Simulation summary

With r²SCAN+rVV10, we obtain for a surface O atom (bonded to 3 Zn, and to Al of the adsorbate; 0.2 Å below the adsorbate-free surface's top heavy atom) beside the adsorbed product of the step AlMe2* → AlMe* + Me* (earlier: AlMe3 monomer dissociates at its bond to Me) on adsorbate-free wurtzite-type ZnO(10-10) (coverage 0.75 per nm²) (remark: the product may have lower forms) a shortest bond length O-Zn of 1.95 Å, a longest bond length O-Zn of 2.18 Å and a bond length O-Al (to the adsorbate) of 1.78 Å.